Calculations on V2Se (P4/nmm) with HISS+SOC yield a density of states within about 0.2 eV of the Fermi level of 0.447 states/eV per atom.